DFT results

| compound | symmetry | system | theory | result |
|---|---|---|---|---|
| monoclinic HfO2 | - | complex of niobium incorporated on the hafnium sublattice and calcium incorporated on the hafnium sublattice (Nb_Hf–Ca_Hf), charge -2, spin 1/2, about C1 symmetry, nucleus: Hf with 7 O at 2.04 to 2.24 Å, 3.59 Å from the atom with the most spin | DFT-HSE06 | spin density integrated over the atom's Voronoi cell 0.001 electrons; integrated d spin density inside the atomic PAW sphere 0.001 electrons |
| 4H-SiC | P63mc | Cl on C's site next to vanadium (V, which isn't a vacancy) on Si's site, 4H polytype, charge +3, spin 1/2, on the quasi-cubic site of C and the quasi-cubic site of Si, about Cs symmetry, nucleus: C with 4 Si at 1.85 to 1.89 Å, 3.96 Å from the atom with the most spin, mean of 2 alike | r2SCAN on HSE06 geometries | spin density integrated over the atom's Voronoi cell 0.010 electrons |